corundum-type Ga2O3, Si at the Ga position (SiGa), defects of charge +1, no scattering by free electrons or holes, mean over crystal directions by PBEsol (partly with r²SCAN force constants) + T-matrix and Boltzmann transport (remark: the same calculation in r2SCAN missed its lab check on dopants that give free carriers; the defect's scattering is probably a little low) => lattice thermal conductivity at 300 K (1e17 defects/cm³) 15.3 W/(m K), lattice thermal conductivity at 300 K (1e18 defects/cm³) 15.2 W/(m K), lattice thermal conductivity at 300 K (1e19 defects/cm³) 15.2 W/(m K), lattice thermal conductivity at 300 K (1e20 defects/cm³) 14.5 W/(m K), lattice thermal conductivity at 300 K (1e21 defects/cm³) 10.9 W/(m K)
bare ruthenium(0001), tricarbonyl(2,3-dimethylbutadiene)ruthenium adsorbed on a full inhibitor layer of pyridine (bound by pyridine → pyridine*; 2.5 per nm²), less one molecule per cell,, in-plane cell area 1.57 nm² by r²SCAN+rVV10 => shortest distance from the molecule's C to the surface's Ru 1.96 Å, height of the precursor's Ru above the undisturbed layer's top heavy atom 0.1 Å, net Bader charge of the adsorbed molecule -1.54 e
P21/c monoclinic phase of ZrO2 with Sr dopants at 3.12% of cation sites and charge-neutralizing O vacancies at 1.56% of sites, polar-phase (111) in-plane lattice, ε∥ = +1%, this phase in its lowest-energy epitaxial orientation, single quasirandom Zr31SrO63 supercell by HSE06 on r²SCAN+rVV10 geometries (remark: not checked against measurements) => energy relative to the polar Pca21 film 27.1 meV per formula unit
gaseous B(iPr)Cl2, name: dichloro(isopropyl)borane by ωB97M-V without VV10//ωB97X-D3(BJ) => dipole moment 1.47 D